Calculated properties

According to r2SCAN+D3(BJ)-ATM, scheelite-type lanthanum orthoarsenate (remark: without LO-TO splitting) has a highest-frequency Γ mode without LO–TO splitting of 834 cm⁻¹. According to PET-OMat-S (machine-learned potential), GaRu2W (P4/mmm) (remark: without LO-TO splitting) has a highest-frequency Γ mode without LO–TO splitting of 218 cm⁻¹. According to DFT (r2SCAN), Ba2SbBr (P4/mmm) has a density of 4.713 g/cc, a mean nearest-neighbour (NN) spacing of 3.411 angstrom, a cell parameter a of 4.959 angstrom, a lattice parameter c of 6.823 angstrom and an average of the 6 shortest interatomic distances from the Ba site of 3.475 angstrom. According to Stillinger-Weber (force field), ZnCd2SeTe2 (C222) (remark: doubtful: it relaxed to a cell whose proportions differ from the given one's by over 8%; without LO-TO splitting) has a highest-frequency Γ mode without LO–TO splitting of 239 cm⁻¹.